First-principles data

| formula | space group | case | theory | result |
|---|---|---|---|---|
| Al3 Mo1 Pt1 Ti1 | Amm2, #38 | - | DFT-HSE06 | theoretical band-gap energy 0.00 eV |
| ordered AgTe0.25S1.75 | P1, #1 | +2.4% equibiaxial strain in (001) | DFT-HSE06 | theoretical Eg (direct) 2.381 eV |
| ordered GaSe0.5S0.5 | R3m, #160 | - | r2SCAN+D3(BJ) | theoretical Eg (direct) 1.644 eV |
| Mg3 S5 Se1 Zn3 | P3m1, #156 | - | PET-OMAD-S (machine-learned potential) | minimum optical phonon frequency ω_min at the Γ point (imaginary modes negative) 31.93 cm⁻¹; average lattice thermal conductivity at room temperature 9.191 W/(m K); in-plane (⊥ c) lattice thermal conductivity at room temperature 10.82 W/(m K); κL,c(300 K) 5.938 W/(m K); isotropic average of the lattice thermal conductivity tensor at room temperature in the absence of isotopic disorder 9.528 W/(m K) |
| TiCu3 | Pmmn | -2% uniaxial strain along [010] | PET-OMAD-S (machine-learned potential) | minimum optical phonon frequency ω_min at the Γ point (imaginary modes negative) 110.3 cm⁻¹ |
| Ge2 W1 | I4/mmm, #139 | +2% equibiaxial strain in (001) | DFT (LDA) | DOS within ~0.2 eV of EF 0.258 states/eV per atom; average band velocity magnitude at EF 4.304 10⁵ m/s; energy difference ΔE with respect to the unstrained lattice 15.28 meV/atom; average in-plane normal stress (+ tensile, − compressive) 8.267 GPa |
| S1 Se3 Ti1 W1 | P3m1, #156 | - | DFT-PBEsol | DOS within ~0.2 eV of EF 0.322 states/eV per atom |
| MgCd3Te4 | P3m1 | +2% uniaxial strain along [1-100] | DFT-HSE06 | a-axis length 4.683 Å; lattice constant c 15.05 Å; density 5.141 g/cm3; mean NN distance 2.830 Å; shortest bond length from Cd to its first coordination sphere 2.841 Å; longest Cd bond length in the first coordination shell 2.855 Å |